Simulation summary

Y₆GaSi₂ (space group P6̄2m) by r2SCAN meta-GGA → density 4.71 g/cc, decomposition energy (negative if stable) 32 meV per atom, atomisation energy per atom 4.71 eV per atom, density of states at the Fermi energy 0.44 per eV per atom
trirutile Ta₂VO₆ by r2SCAN+U → density 8.09 g/cc, decomposition energy (negative if stable) -60 meV per atom
Nd₆TaO₁₂ (space group P1̄) by r2SCAN meta-GGA → density 7.12 g/cc, decomposition energy (negative if stable) 31 meV per atom
Dy₂Fe₁₄Al₃ (space group R3̄m) by r2SCAN meta-GGA → density 7.37 g/cc, decomposition energy (negative if stable) 86 meV per atom, density of states at the Fermi energy 0.85 per eV per atom
CdRuO₄ (space group P1̄) by r2SCAN meta-GGA → density 6.22 g/cc, atomisation energy per atom 4.16 eV per atom
CuGaTeS (space group Cc) by r2SCAN+rVV10 → density 5.45 g/cc, decomposition energy (negative if stable) 37 meV per atom, atomisation energy per atom 3.67 eV per atom
MgIn₂Se₂S₂ (space group R3̄m) by r2SCAN+rVV10 → density 4.43 g/cc, decomposition energy (negative if stable) 9 meV per atom, atomisation energy per atom 3.65 eV per atom
Ba3Ge2Si2 (space group Immm) by r2SCAN meta-GGA → density 4.95 g/cc, decomposition energy (negative if stable) 26 meV per atom, atomisation energy per atom 3.90 eV per atom, density of states at the Fermi energy 0.53 per eV per atom